Computed values

1. Pd6AgAu3Sn2 (space group Cm): MS-PBEl E_f -0.3 eV/atom